DFT results

HfZrInGa (space group P4mm) by r²SCAN => ρph(300 K) in the ab plane 14.22 uOhm cm, phonon-limited resistivity along the c axis at room temperature 54.00 uOhm cm, electron-phonon interaction constant lambda 0.337, mean free path le of conduction electrons at room temperature 7.671 nm
hafnium tantalum palladium antimonide HfTa3Pd2Sb6 (space group Fmm2) by r2SCAN+SOC => formation energy from the elements -0.22 eV atom⁻¹
CdZn3Se3Te (space group P3m1), +1.5% uniaxial strain along [11-20] by Stillinger-Weber (force field) (remark: without LO-TO splitting) => highest phonon wavenumber at q = 0 (without LO–TO splitting) 321 cm⁻¹
CoNiCuAl3 intermetallic (space group Amm2) by r2SCAN+rVV10 => mean atomic volume 12.2 Å³ per atom
Li2Ga2Se3Te (space group C2) by r2SCAN+D3(BJ) => calculated min. direct gap 2.487 eV
Ag2CdSnS3Se (space group Cm) by r²SCAN => CBM effective mass 0.11 mₑ
Ca2Ag8ZnHg intermetallic (space group P-6m2) by r²SCAN => bulk modulus B0 74 GPa
Hf4CB3 (space group Pm-3m) by SevenNet-l3i5 (machine-learned potential) (remark: without LO-TO splitting) => highest phonon wavenumber at q = 0 (without LO–TO splitting) 540 cm⁻¹